Simulation summary

Task: estimate the B2GP-PLYP-D3(BJ)//ωB97X-D3(BJ) result for the gas-phase ion-pair formation e⁻ + Mo(NtBu)(NMe2) → Mo(NtBu)⁻ + NMe2⁺ (rearranged) + e⁻ (remark: not checked against measurements; spin-contaminated).
Answer: thermochemical threshold Eth(0 K) 8.78 eV

Q: What does CCSD(T)//ωB97X-D3(BJ) give for the gas-phase dissociative electron attachment e⁻ + BMe2(OSiMe3) → BMe2 + OSiMe3⁻ (remark: not checked against measurements)?
A: The thermochemical threshold Eth(0 K) is 3.46 eV.

Task: estimate the B2GP-PLYP-D3(BJ)//ωB97X-D3(BJ) result for the gas-phase ion-pair formation e⁻ + SbCl2(NEtMe) → SbCl(NEtMe)⁺ + Cl⁻ + e⁻ (remark: not checked against measurements).
Answer: thermochemical threshold Eth(0 K) 6.56 eV

Task: estimate the r2SCAN-D4//ωB97X-D3(BJ) result for the gas-phase dissociative electron attachment e⁻ + Mo(PMe3)2 → Mo(PMe3)⁻ (as loosely held pieces) + PMe3 (remark: not checked against measurements).
Answer: thermochemical threshold Eth(0 K) 0.64 eV

Q: What does r2SCAN-D4//ωB97X-D3(BJ) give for the process e⁻ + MoCl5(hmds)(g) → MoCl5(g) + hmds⁺(g, rearranged) + 2 e⁻ (hmds: bis(trimethylsilyl)amido) (remark: not checked against measurements)?
A: The thermochemical threshold Eth(0 K) is 7.19 eV.

Task: estimate the CCSD(T)//ωB97X-D3(BJ) result for the gas-phase dissociative electron attachment e⁻ + RuCpH(CO) → RuH(CO)⁻ + Cp (remark: not checked against measurements; some of this molecule's thresholds have a large triples correction; a ground state's spin is unsure).
Answer: thermochemical threshold Eth(0 K) 2.90 eV

Q: What does ωB97M-V//ωB97X-D3(BJ) give for the gas-phase dissociative ionization e⁻ + SiCl3(iPr-amd) → SiCl3 + iPr-amd⁺ (rearranged) + 2 e⁻ (iPr-amd: N,N'-diisopropylacetamidinato) (remark: not checked against measurements)?
A: The thermochemical threshold Eth(0 K) is 9.87 eV.

Task: estimate the PBE0-D3(BJ)//ωB97X-D3(BJ) result for the gas-phase dissociative electron attachment e⁻ + W(vtms)(CO)4 → W(CO)4⁻ + SiMe3(vinyl) (vtms: vinyltrimethylsilane) (remark: not checked against measurements).
Answer: thermochemical threshold Eth(0 K) 0.07 eV

Q: What does PBE0-D3(BJ)//ωB97X-D3(BJ) give for the gas-phase dissociative electron attachment e⁻ + SeCl(NiPr2) → Se(NiPr2) + Cl⁻ (remark: not checked against measurements)?
A: The thermochemical threshold Eth(0 K) is -0.98 eV.

Task: estimate the r2SCAN-D4//ωB97X-D3(BJ) result for the gas-phase dissociative ionization e⁻ + CoCp(NCMe) → CoCp⁺ + MeCN + 2 e⁻ (NCMe: acetonitrile) (remark: not checked against measurements; a ground state's spin is unsure).
Answer: thermochemical threshold Eth(0 K) 8.70 eV

Task: estimate the CCSD(T)//ωB97X-D3(BJ) result for the gas-phase dissociative ionization e⁻ + NbEtCl4 → NbCl4 + C2H5⁺ + 2 e⁻ (remark: not checked against measurements; some of this molecule's thresholds have a large triples correction).
Answer: thermochemical threshold Eth(0 K) 9.73 eV

Q: What does PBE0-D3(BJ)//ωB97X-D3(BJ) give for the gas-phase dissociative ionization e⁻ + MnCp(CO)2(N2) → Mn(CO)2(N2) + Cp⁺ + 2 e⁻ (remark: the double hybrid and the other functionals disagree)?
A: The thermochemical threshold Eth(0 K) is 12.26 eV.

Q: What does B2GP-PLYP-D3(BJ)//ωB97X-D3(BJ) give for the gas-phase ion-pair formation e⁻ + W(O)Et4 → W(O)Et3⁺ + C2H5⁻ + e⁻ (remark: not checked against measurements)?
A: The thermochemical threshold Eth(0 K) is 8.31 eV.

Task: estimate the ωB97M-V//ωB97X-D3(BJ) result for the gas-phase dissociative ionization e⁻ + Pt(CO)3(SMe2) → Pt(CO)3 + Me2S⁺ + 2 e⁻ (remark: not checked against measurements).
Answer: thermochemical threshold Eth(0 K) 9.02 eV

Q: What does B2GP-PLYP-D3(BJ)//ωB97X-D3(BJ) give for the gas-phase ion-pair formation e⁻ + SiI(NMe2)3 → SiI(NMe2)2⁻ + NMe2⁺ (rearranged) + e⁻ (remark: not checked against measurements)?
A: The thermochemical threshold Eth(0 K) is 7.91 eV.

Task: estimate the r2SCAN-D4//ωB97X-D3(BJ) result for the gas-phase dissociative ionization e⁻ + HfEt(NMe2) → HfEt + NMe2⁺ (rearranged) + 2 e⁻ (remark: not checked against measurements; the spin-orbit correction may lower a closed shell slightly too much).
Answer: thermochemical threshold Eth(0 K) 9.91 eV

Task: estimate the CCSD(T)//ωB97X-D3(BJ) result for the dipolar dissociation (DD) of an isolated TeH(NiPr2) molecule by electron impact to give TeH⁻ and isomerized NiPr2⁺ (remark: not checked against measurements).
Answer: thermochemical threshold Eth(0 K) 4.31 eV

Q: What does r2SCAN-D4//ωB97X-D3(BJ) give for the neutral-acac loss channel Mn(OH)(acac) + e⁻ → Mn(OH)⁻ + acac for the isolated molecule (acac: acetylacetonato) (remark: not checked against measurements)?
A: The thermochemical threshold Eth(0 K) is 3.58 eV.

Task: estimate the CCSD(T)//ωB97X-D3(BJ) result for the gas-phase ion-pair formation e⁻ + Te(SMe)2 → Te(SMe)⁻ + SMe⁺ (rearranged) + e⁻ (remark: not checked against measurements).
Answer: thermochemical threshold Eth(0 K) 8.02 eV

Q: What does B2GP-PLYP-D3(BJ)//ωB97X-D3(BJ) give for the gas-phase dissociative electron attachment e⁻ + Pt(OH)(dmap) → Pt(dmap) + OH⁻ (dmap: 1-dimethylamino-2-propoxo) (remark: not checked against measurements)?
A: The thermochemical threshold Eth(0 K) is 2.34 eV.

Q: What does PBE0-D3(BJ)//ωB97X-D3(BJ) give for the gas-phase dissociative ionization e⁻ + VCp(OH) → V(OH)⁺ + Cp + 2 e⁻ (remark: not checked against measurements)?
A: The thermochemical threshold Eth(0 K) is 11.36 eV.

Q: What does CCSD(T)//ωB97X-D3(BJ) give for the gas-phase dissociative ionization e⁻ + FeI2(CO)2 → FeI2(CO)⁺ (rearranged) + CO + 2 e⁻ (remark: not checked against measurements; a ground state's spin is unsure)?
A: The thermochemical threshold Eth(0 K) is 9.61 eV.

Task: estimate the r2SCAN-D4//ωB97X-D3(BJ) result for the gas-phase ion-pair formation e⁻ + ScCl3(py) → ScCl2(py)⁺ + Cl⁻ + e⁻ (py: pyridine) (remark: not checked against measurements).
Answer: thermochemical threshold Eth(0 K) 7.44 eV

Task: estimate the CCSD(T)//ωB97X-D3(BJ) result for the gas-phase dissociative ionization e⁻ + InMe(OtBu) → InMe + OtBu⁺ (rearranged) + 2 e⁻ (remark: not checked against measurements).
Answer: thermochemical threshold Eth(0 K) 7.93 eV